Computed values

* LiCdSb in Pnma: HSE06 hybrid DFT theoretical least direct gap 0.48 eV
* MoO₃·H₂O in Cmc2₁: r²SCAN+rVV10 static permittivity 54
* BaBr₂ (barium dibromide) in Pbca: r²SCAN+rVV10 energy of formation -2.5 eV per atom [observed: BaBr2 (Pnma): formation enthalpy -180.4 kcal/mol (298 K)]
* BaMn₂Bi₂ in I4/mmm: r2SCAN meta-GGA net moment 0.0 μB per atom
* BaNdO(BO3) in P-6m2: r2SCAN meta-GGA largest coupling of a longitudinal thickness vibration 9.5 %, largest longitudinal piezoelectric strain coefficient 29.2 pC/N, largest longitudinal piezoelectric stress coefficient 2.31 C/m², largest transverse coefficient e31,f of a clamped film 3.47 C/m², largest longitudinal piezoelectric voltage coefficient 64.8 mV m/N, largest harvesting figure e31,f²/ε 34.5 GPa
* RhIrO₄ in P2₁/c: DFT (PBEsol) net moment 0.0 μB per atom
* NaSrSb in P-62m: DFT (PBE) density 3.98 g/cm³, energy above competing phases -77 meV/atom, cohesive energy 2.64 eV/atom
* Tl3PO3S in P63: G0W0 with spin-orbit coupling theoretical band gap 3.6 eV